First-principles data

PBE0-D3(BJ)/SMD//B3LYP-D4 with 12 explicit outer waters gives the aqueous equilibrium [Fe(C2H3O2)(H2O)5]²⁺ + C2H3O2⁻ ⇌ [Fe(C2H3O2)2(H2O)4]⁺ + H2O (ligand, in any protonation state: acetate) (remark: the same calculation in ωB97M-V/SMD missed its lab check; the method's mean absolute error on like measurements is 2.2 log units) a log10 of the association constant at 25 °C of 4.1.
PBE0-D3(BJ)/SMD//B3LYP-D4 with no outer waters gives the aqueous equilibrium [MnF4(H2O)2]⁻ + F⁻ ⇌ [MnF5]²⁻ + 2 H2O (remark: the same calculation in ωB97M-V/SMD missed its lab check; the method's mean absolute error on like measurements is 8.8 log units) a log10 of the association constant at 25 °C of 9.2.
r2SCAN-D4/SMD//B3LYP-D4 with no outer waters predicts that the aqueous-phase ligand substitution [Zn(H$_{2}$O)$_{6}$]²⁺ + CH$_{3}$S⁻ → [Zn(CH$_{3}$S)(H$_{2}$O)$_{4}$]⁺ + 2 H$_{2}$O (ligand, in any protonation state: methanethiolate) (remark: the same calculation in ωB97M-V/SMD missed its lab check; the method's mean absolute error on like measurements is 8.8 log units) has a log10 of the association constant at 25 °C of 16.0.
PBE0-D3(BJ)/SMD//B3LYP-D4 with 12 explicit outer waters predicts that the reaction [Ru(H$_{2}$O)$_{6}$]³⁺ + CO$_{3}$²⁻ ⇌ [Ru(HCO$_{3}$)(OH)(H$_{2}$O)$_{4}$]⁺ + H$_{2}$O in aqueous solution (ligand, in any protonation state: carbonate) (remark: the same calculation in ωB97M-V/SMD missed its lab check; the method's mean absolute error on like measurements is 2.2 log units) has a log10 of the association constant at 25 °C of 14.3.
PBE0-D3(BJ)/SMD//B3LYP-D4 with no outer waters predicts that [Co(H$_{2}$O)$_{6}$]³⁺(aq) + C$_{2}$H$_{4}$NO$_{2}$⁻(aq) ⇌ [Co(C$_{2}$H$_{4}$NO$_{2}$)(H$_{2}$O)$_{4}$]²⁺(aq) + 2 H$_{2}$O (ligand, in any protonation state: glycinate) (remark: the same calculation in ωB97M-V/SMD missed its lab check; the method's mean absolute error on like measurements is 8.8 log units) has a log10 of the association constant at 25 °C of 32.1.
ωB97M-V/SMD//B3LYP-D4 with 12 explicit outer waters plus a DLPNO-CCSD(T) correction found without them predicts that the aqueous complexation reaction [Al(H$_{2}$O)$_{6}$]³⁺ + C$_{3}$H$_{6}$NO$_{2}$⁻ = [Al(C$_{3}$H$_{7}$NO$_{2}$)(OH)(H$_{2}$O)$_{4}$]²⁺ + H$_{2}$O (ligand, in any protonation state: β-alaninate) (remark: the same calculation in ωB97M-V/SMD missed its lab check; the method's mean absolute error on like measurements is 2.3 log units) has a log10 of the association constant at 25 °C of 5.4.
DLPNO-CCSD(T)/CBS//B3LYP-D4 plus ωB97M-V/SMD solvation with no outer waters predicts that the aqueous equilibrium [Zn(H2O)6]²⁺ + NH2OH ⇌ [Zn(NH2OH)(H2O)5]²⁺ + H2O (ligand, in any protonation state: hydroxylamine) (remark: the same calculation in ωB97M-V/SMD missed its lab check; the method's mean absolute error on like measurements is 9.5 log units; a structure keeps a stray imaginary mode) has a log10 of the association constant at 25 °C of 1.2.
ωB97M-V/SMD//B3LYP-D4 with 12 explicit outer waters plus a DLPNO-CCSD(T) correction found without them gives the reaction [Au(H$_{2}$O)$_{4}$]³⁺ + C$_{3}$H$_{2}$O$_{4}$²⁻ ⇌ [Au(C$_{3}$H$_{3}$O$_{4}$)(OH)(H$_{2}$O)$_{2}$]⁺ + H$_{2}$O in aqueous solution (ligand, in any protonation state: malonate) (remark: the same calculation in ωB97M-V/SMD missed its lab check; the method's mean absolute error on like measurements is 2.3 log units) a log10 of the association constant at 25 °C of 18.5.
r2SCAN-D4/SMD//B3LYP-D4 with 12 explicit outer waters gives the aqueous-phase ligand substitution [Pd(H$_{2}$O)$_{4}$]²⁺ + C$_{5}$H$_{7}$O$_{2}$⁻ → [Pd(C$_{5}$H$_{7}$O$_{2}$)(H$_{2}$O)$_{2}$]⁺ + 2 H$_{2}$O (ligand, in any protonation state: acetylacetonate) (remark: the same calculation in ωB97M-V/SMD missed its lab check; the method's mean absolute error on like measurements is 1.9 log units; a structure keeps a stray imaginary mode) a log10 of the association constant at 25 °C of 17.4.
ωB97M-V/SMD//B3LYP-D4 with 12 explicit outer waters gives [Sn(H$_{2}$O)$_{5}$]²⁺ + C$_{3}$H$_{4}$N$_{2}$ = [Sn(C$_{3}$H$_{4}$N$_{2}$)(H$_{2}$O)$_{3}$]²⁺ + 2 H$_{2}$O (aqueous) (ligand, in any protonation state: imidazole) (remark: this method missed its lab check; the method's mean absolute error on like measurements is 1.8 log units) a log10 of the association constant at 25 °C of -0.3 and a standard Gibbs energy of reaction (Δ$_{r}$G°) at 25 °C of 1.6 kJ mol⁻¹.
DLPNO-CCSD(T)/CBS//B3LYP-D4 plus ωB97M-V/SMD solvation with no outer waters predicts that the aqueous equilibrium [ScF2(H2O)4]⁺ + F⁻ ⇌ [ScF3(H2O)3] + H2O (remark: the same calculation in ωB97M-V/SMD missed its lab check; the method's mean absolute error on like measurements is 9.5 log units) has a log10 of the association constant at 25 °C of 20.3.
r2SCAN-D4/SMD//B3LYP-D4 with 12 explicit outer waters predicts that the complexation reaction [CrF$_{5}$(H$_{2}$O)]²⁻ + F⁻ = [CrF$_{6}$]³⁻ + H$_{2}$O in water (remark: the same calculation in ωB97M-V/SMD missed its lab check; the method's mean absolute error on like measurements is 1.9 log units) has a log10 of the association constant at 25 °C of -2.7.
PBE0-D3(BJ)/SMD//B3LYP-D4 with no outer waters gives the reaction of [Cu(H$_{2}$O)$_{6}$]²⁺ with CH$_{4}$N$_{2}$O in water to give [Cu(CH$_{4}$N$_{2}$O)(H$_{2}$O)$_{5}$]²⁺ and H$_{2}$O (ligand, in any protonation state: urea) (remark: the same calculation in ωB97M-V/SMD missed its lab check; the method's mean absolute error on like measurements is 8.8 log units) a log10 of the association constant at 25 °C of 2.8.
PBE0-D3(BJ)/SMD//B3LYP-D4 with no outer waters gives the anation of [NiF$_{3}$(H$_{2}$O)$_{3}$]⁻ by F⁻ to [NiF$_{4}$(H$_{2}$O)$_{2}$]²⁻ in aqueous media (leaving group H$_{2}$O) (remark: the same calculation in ωB97M-V/SMD missed its lab check; the method's mean absolute error on like measurements is 8.8 log units; a species may have a lower form) a log10 of the association constant at 25 °C of 6.2.
PBE0-D3(BJ)/SMD//B3LYP-D4 with 12 explicit outer waters gives the aqueous equilibrium [Fe(C2H3N3)(H2O)5]³⁺ + C2H3N3 ⇌ [Fe(C2H3N3)2(H2O)4]³⁺ + H2O (ligand, in any protonation state: 1,2,4-triazole) (remark: the same calculation in ωB97M-V/SMD missed its lab check; the method's mean absolute error on like measurements is 2.2 log units) a log10 of the association constant at 25 °C of -0.2.
ωB97M-V/C-PCM//B3LYP-D4 with no outer waters gives the anation of [SbCl$_{4}$(H$_{2}$O)]⁻ by Cl⁻ to [SbCl$_{5}$]²⁻ in aqueous media (leaving group H$_{2}$O) (remark: the same calculation in ωB97M-V/SMD missed its lab check) a log10 of the association constant at 25 °C of 2.1.
ωB97M-V/SMD//B3LYP-D4 with 12 explicit outer waters predicts that the aqueous equilibrium [Co(H2O)6]²⁺ + C2H2N3⁻ ⇌ [Co(C2H2N3)(H2O)5]⁺ + H2O (ligand, in any protonation state: 1,2,4-triazole) (remark: this method missed its lab check; the method's mean absolute error on like measurements is 1.8 log units) has a log10 of the association constant at 25 °C of 6.0 and a standard Gibbs energy of reaction (Δ$_{r}$G°) at 25 °C of -34.2 kJ mol⁻¹.
LC-ωPBE-D3(BJ)/SMD//B3LYP-D4 with no outer waters predicts that [IrCl(H2O)5]²⁺ + Cl⁻ = [IrCl2(H2O)4]⁺ + H2O in aqueous solution (remark: the same calculation in ωB97M-V/SMD missed its lab check; the method's mean absolute error on like measurements is 8.8 log units; a structure keeps a stray imaginary mode) has a log10 of the association constant at 25 °C of 12.2.
r2SCAN-D4/SMD//B3LYP-D4 with no outer waters predicts that the aqueous equilibrium [Fe(CN)5(H2O)]³⁻ + CN⁻ ⇌ [Fe(CN)6]⁴⁻ + H2O (ligand, in any protonation state: cyanide) (remark: the same calculation in ωB97M-V/SMD missed its lab check; the method's mean absolute error on like measurements is 8.8 log units; a species may have a lower form) has a log10 of the association constant at 25 °C of 13.1.
PBE0-D3(BJ)/SMD//B3LYP-D4 with 12 explicit outer waters predicts that the reaction of [Ru(H$_{2}$O)$_{6}$]²⁺ with C$_{3}$H$_{4}$N$_{2}$ in water to give [Ru(C$_{3}$H$_{4}$N$_{2}$)(H$_{2}$O)$_{5}$]²⁺ and H$_{2}$O (ligand, in any protonation state: imidazole) (remark: the same calculation in ωB97M-V/SMD missed its lab check; the method's mean absolute error on like measurements is 2.2 log units; a structure keeps a stray imaginary mode) has a log10 of the association constant at 25 °C of 10.9.
PBE0-D3(BJ)/SMD//B3LYP-D4 with no outer waters gives [Fe(H$_{2}$O)$_{6}$]³⁺(aq) + C$_{2}$H$_{3}$N$_{3}$(aq) ⇌ [Fe(C$_{2}$H$_{3}$N$_{3}$)(H$_{2}$O)$_{5}$]³⁺(aq) + H$_{2}$O (ligand, in any protonation state: 1,2,3-triazole) (remark: the same calculation in ωB97M-V/SMD missed its lab check; the method's mean absolute error on like measurements is 8.8 log units) a log10 of the association constant at 25 °C of 2.1.
r2SCAN-D4/SMD//B3LYP-D4 with no outer waters predicts that the aqueous equilibrium [Ce(C2O4)(H2O)6]⁺ + C2O4²⁻ ⇌ [Ce(C2O4)2(H2O)4]⁻ + 2 H2O (ligand, in any protonation state: oxalate) (remark: the same calculation in ωB97M-V/SMD missed its lab check; the method's mean absolute error on like measurements is 8.8 log units; Ce's f orbital was held fixed, which can move it by several kJ/mol) has a log10 of the association constant at 25 °C of 10.8.
ωB97M-V/SMD//B3LYP-D4 with 12 explicit outer waters predicts that the aqueous complexation reaction [In(H$_{2}$O)$_{6}$]³⁺ + H$_{2}$PO$_{4}$⁻ = [In(H$_{2}$PO$_{4}$)(H$_{2}$O)$_{5}$]²⁺ + H$_{2}$O (ligand, in any protonation state: phosphate) (remark: this method missed its lab check; the method's mean absolute error on like measurements is 1.8 log units) has a log10 of the association constant at 25 °C of 1.9 and a standard Gibbs energy of reaction (Δ$_{r}$G°) at 25 °C of -11.0 kJ mol⁻¹.
LC-ωPBE-D3(BJ)/SMD//B3LYP-D4 with no outer waters gives the aqueous-phase ligand substitution [Cu(H$_{2}$O)$_{6}$]²⁺ + C$_{2}$H$_{3}$N$_{4}$⁻ → [Cu(C$_{2}$H$_{4}$N$_{4}$)(OH)(H$_{2}$O)$_{3}$]⁺ + 2 H$_{2}$O (ligand, in any protonation state: 3-amino-1,2,4-triazole) (remark: the same calculation in ωB97M-V/SMD missed its lab check; the method's mean absolute error on like measurements is 8.8 log units) a log10 of the association constant at 25 °C of 19.6.
PBE0-D3(BJ)/SMD//B3LYP-D4 with no outer waters predicts that the aqueous-phase ligand substitution [Sn(H$_{2}$O)$_{5}$]²⁺ + C$_{5}$H$_{7}$O$_{2}$⁻ → [Sn(C$_{5}$H$_{7}$O$_{2}$)(H$_{2}$O)$_{2}$]⁺ + 3 H$_{2}$O (ligand, in any protonation state: acetylacetonate) (remark: the same calculation in ωB97M-V/SMD missed its lab check; the method's mean absolute error on like measurements is 8.8 log units) has a log10 of the association constant at 25 °C of 20.9.
r2SCAN-D4/SMD//B3LYP-D4 with 12 explicit outer waters predicts that the aqueous equilibrium [Ce(H2O)9]⁴⁺ + HO2⁻ ⇌ [Ce(HO2)(H2O)7]³⁺ + 2 H2O (ligand, in any protonation state: peroxide) (remark: the same calculation in ωB97M-V/SMD missed its lab check; the method's mean absolute error on like measurements is 1.9 log units) has a log10 of the association constant at 25 °C of 15.9.
ωB97M-V/C-PCM//B3LYP-D4 with no outer waters predicts that the aqueous-phase ligand substitution [Mn(H$_{2}$O)$_{6}$]²⁺ + C$_{2}$H$_{3}$O$_{2}$⁻ → [Mn(C$_{2}$H$_{3}$O$_{2}$)(H$_{2}$O)$_{4}$]⁺ + 2 H$_{2}$O (ligand, in any protonation state: acetate) (remark: the same calculation in ωB97M-V/SMD missed its lab check) has a log10 of the association constant at 25 °C of 10.9.
PBE0-D3(BJ)/SMD//B3LYP-D4 with no outer waters gives the reaction of [Co(H$_{2}$O)$_{6}$]²⁺ with H$_{3}$SiO$_{4}$⁻ in water to give [Co(H$_{3}$SiO$_{4}$)(H$_{2}$O)$_{5}$]⁺ and H$_{2}$O (ligand, in any protonation state: silicate) (remark: the same calculation in ωB97M-V/SMD missed its lab check; the method's mean absolute error on like measurements is 8.8 log units) a log10 of the association constant at 25 °C of 9.9.
PBE0-D3(BJ)/SMD//B3LYP-D4 with no outer waters gives the aqueous-phase ligand substitution [Co(H$_{2}$O)$_{6}$]²⁺ + C$_{5}$H$_{8}$NO$_{2}$⁻ → [Co(C$_{5}$H$_{8}$NO$_{2}$)(H$_{2}$O)$_{4}$]⁺ + 2 H$_{2}$O (ligand, in any protonation state: L-prolinate) (remark: the same calculation in ωB97M-V/SMD missed its lab check; the method's mean absolute error on like measurements is 8.8 log units) a log10 of the association constant at 25 °C of 13.4.
r2SCAN-D4/SMD//B3LYP-D4 with no outer waters predicts that the reaction of [Ga(NO$_{3}$)(H$_{2}$O)$_{5}$]²⁺ with NO$_{3}$⁻ in water to give [Ga(NO$_{3}$)$_{2}$(H$_{2}$O)$_{4}$]⁺ and H$_{2}$O (ligand, in any protonation state: nitrate) (remark: the same calculation in ωB97M-V/SMD missed its lab check; the method's mean absolute error on like measurements is 8.8 log units) has a log10 of the association constant at 25 °C of 2.5.
ωB97M-V/SMD//B3LYP-D4 with no outer waters gives the aqueous-phase ligand substitution [Sn(H$_{2}$O)$_{5}$]²⁺ + C$_{3}$H$_{3}$N$_{2}$⁻ → [Sn(C$_{3}$H$_{4}$N$_{2}$)(OH)(H$_{2}$O)]⁺ + 3 H$_{2}$O (ligand, in any protonation state: imidazole) (remark: this method missed its lab check; the method's mean absolute error on like measurements is 8.1 log units) a log10 of the association constant at 25 °C of 23.0 and a standard Gibbs energy of reaction (Δ$_{r}$G°) at 25 °C of -131.0 kJ mol⁻¹.
DLPNO-CCSD(T)/CBS//B3LYP-D4 plus ωB97M-V/SMD solvation with no outer waters gives the aqueous equilibrium [YF2(H2O)6]⁺ + F⁻ ⇌ [YF3(H2O)4] + 2 H2O (remark: the same calculation in ωB97M-V/SMD missed its lab check; the method's mean absolute error on like measurements is 9.5 log units) a log10 of the association constant at 25 °C of 16.8.